Simulation summary

An O atom (bonded to 2 In and 1 Zn at 1.88 to 2.19 Å) in amorphous In-Ga-Zn oxide (In:Ga:Zn = 2:1:1) (defect-free, quenched sample 4) was studied in LAK on r2SCAN geometries (remark: such values missed their lab check; a learned potential made the glass), where its ¹⁷O quadrupole coupling C_Q (eQV_zz/h) equals 4.59 MHz. Within r2SCAN with semicore states, an O atom (bonded to 2 In, 1 Ga and 1 Zn at 1.98 to 2.34 Å) in amorphous In-Ga-Zn oxide (In:Ga:Zn = 5:1:6) (defect-free, quenched sample 3) (remark: such values missed their lab check; a learned potential made the glass; the sign means little, as η is near 1) is found to have a ¹⁷O quadrupole coupling C_Q (eQV_zz/h) of 3.04 MHz. an initially bare α-MoO3(010) slab carrying 5.4 adsorbed HF per nm² (periodic surface cell, 1.29 nm² in area) was studied in r2SCAN+rVV10 (remark: a rebuilt layer, which a real surface needn't reach; the slab may be too thin), where its mean Bader charge before the modification, lifted surface Mo bonded to 5 F of the added atoms equals 2.80 e and its mean Bader charge on the modified surface, lifted Mo bonded to 5 added F equals 3.04 e. Within HSE06 on r2SCAN+rVV10 geometries, gadolinium and niobium co-doped ZrO2, antipolar orthorhombic phase (Pbca), at 12.5% and 12.5% of cation sites, respectively (fully relaxed Zr24Gd4Nb4O64 supercell, one special quasi-random structure) (remark: not checked against measurements; 4f levels left out) is found to have a HOMO energy relative to the polar Pca2_1 phase, anion-aligned of -0.03 eV and a conduction band edge relative to that of the polar Pca21 phase, with levels aligned at the anions of -0.20 eV. Within optB88-vdW//rev-vdW-DF2, NbCl4 adspecies on the Si termination of NbSi2(10-12) (remark: the same calculation in rev-vdW-DF2 missed its lab check on binding energies) is found to have a harmonic free energy of adsorption at 10 Pa and 200 °C of -1.25 eV, a harmonic free energy of adsorption at 10 Pa and 300 °C of -0.95 eV and a harmonic free energy of adsorption at 10 Pa and 400 °C of -0.66 eV. Within RPBE//rev-vdW-DF2, Ir(111) with adsorbed CHCHCHCHCHO (remark: the same calculation in rev-vdW-DF2 missed its lab check; some starts fell apart, so it may be short-lived) is found to have a formation energy w.r.t. CH4(g) + H2O(g) + H2(g) of 6.79 eV. Mo on Ca's site in CaF2 (Fm-3m) was studied in DD-RSH-CAM (remark: this charge state isn't settled), where its nearest-neighbour Mo–F distance, charge state +4 equals 1.85 Å, its Mo dopant offset from the lattice site at q = +4 equals 0.02 Å, its nearest-neighbour Mo–F distance, charge state +3 equals 1.94 Å, its Mo dopant offset from the lattice site at q = +3 equals 0.02 Å, its nearest-neighbour Mo–F distance, charge state +2 equals 2.06 Å and its Mo dopant offset from the lattice site at q = +2 equals 0.00 Å. Within r2SCAN + spin-orbit coupling, Pd8In2Se (P4/mmm) (r2SCAN structure) is found to have a G/A (ballistic) across (001) of 0.181 ×10¹⁵ S/m², a G/A (ballistic) across (100) of 0.274 ×10¹⁵ S/m², a G/A (ballistic) across (110) of 0.273 ×10¹⁵ S/m², a G/A (ballistic) across (101) of 0.269 ×10¹⁵ S/m² and a G/A (ballistic) across (111) of 0.274 ×10¹⁵ S/m².